1. low-density amorphous InGaZnO₄ (4.75 g/cm³), hydroxyl's O at interstitial H (charge +1): r²SCAN with half a core hole (remark: such values missed their lab check; a learned potential made the glass; some sites include a lasting rearrangement of the glass) mean O K-edge onset energy of the 6 sites coordinated by 1 In and 2 Zn (at a cross section of 0.25 Mb, 1 eV broadening, aligned to the experimental ZnO peak) 533.60 eV, centroid of the O K-edge X-ray absorption spectrum between 528 and 548 eV, broadened by 1 eV, aligned to the experimental peak of ZnO and averaged over 16 sites 539.89 eV, O K-edge absorption centroid (528–548 eV, 1 eV broadening, calibrated to the measured ZnO peak, minimum over 16 sites) 539.36 eV, centroid energy Ec of the O K-edge X-ray absorption spectrum (integration window 528–548 eV, 1 eV broadening, measured ZnO peak as energy calibrant, largest value for 16 sites) 540.39 eV, 1σ spread of the O K-edge absorption centroid over 16 sites 0.31 eV, E_centroid (O K-edge XAS, 528–548 eV, 1 eV broadening, calibrated to expt. ZnO peak, avg. of the 3 sites bonded to 2 In) 539.73 eV